| compound | space group | system | method | result |
|---|---|---|---|---|
| 1T-rhodium ditelluride(0001) slab | P3̄m1 | - | r2SCAN+rVV10 | work function 5.22 eV |
| ZnGa2GeN4 | P-42m | - | r2SCAN meta-GGA | shear modulus 108 GPa; Young's modulus 274 GPa |
| WTe(112̄0) slab | P6₃/m | - | r2SCAN+rVV10 | surface energy 0.20 J/m^2 |
| Zn3TeS2 | Cc | - | r2SCAN meta-GGA | κL along the highest-κ direction at 300 K (r2SCAN, BTE) 14.77 W m⁻¹ K⁻¹ |
| In₂CuS₄ | Fd3̄m | - | phonons alone in r2SCAN, at 300 K | electron MFP at 300 K from r²SCAN 6.8 nm |
| Ca₂Na₅N | R3̄m | - | r2SCAN meta-GGA | shear modulus 7 GPa; Young's modulus 18 GPa |
| ordered Ta₀.₅Nb₀.₅O | R3̄m | - | r2SCAN, with independent particles | extinction coefficient k of the film at 193 nm 1.67; n (film, λ = 193 nm) 1.71; thickness giving an optical density (OD) of 3 at a wavelength of 193 nm 65 nm |
| GaZn₂CuS₄ | I4̄ | - | r2SCAN meta-GGA | electronic contribution to the dielectric constant from r2SCAN 6.25 |
| Al₂GaZn₄Au₃Li₁₀As₁₀ | C222 | wavelength: 780, thickness: 2500, diameter: 30, bias: 5, gap: HSE06, bands: semilocal | AMSET (on r2SCAN's bands) | μn (photodiode) 1446.1 cm2/V·s; mobility μp of holes in the photodiode material 108.3 cm2/V·s |
| Ga₂Pd₆La₃ | Im3̄m | - | r2SCAN meta-GGA | density ρ 8.89 g cm⁻³; energy above the lowest-energy combination of other phases 47 meV atom⁻¹; cohesive energy 4.67 eV/atom; N(EF) 0.64 per eV per atom |
| MgB₂C₂ | Pnnm | temperature: 300, mass of: Mg, mass: 9.0 | Boltzmann equation in PET-MAD, on a structure that the potential relaxed and DFT didn't, with Mg's mass set to 9 | average κL at 300 K (MLIP, BTE, one element's mass modified) 60.78 W m⁻¹ K⁻¹; κL along the highest-κL direction with one element's mass modified (BTE, MLIP, 300 K) 102.52 W m⁻¹ K⁻¹; smallest eigenvalue of κ_lat (MLIP, phonon BTE, T = 300 K, one element's mass altered) 17.07 W m⁻¹ K⁻¹; κL,max/κL,min at 300 K with the mass of one element altered (MLIP, BTE) 6.01; MLIP-BTE mean phonon thermal conductivity κph at 300 K with no isotopic disorder and the atomic mass of one element replaced 66.71 W m⁻¹ K⁻¹; phonon ⟨Γ/ω⟩ at 300 K (MLIP, BTE, modified mass for one element) 0.69 % |
| In₃S₄ | Cm | - | r2SCAN meta-GGA | density ρ 4.66 g cm⁻³; energy above the lowest-energy combination of other phases 36 meV atom⁻¹; cohesive energy 3.43 eV/atom |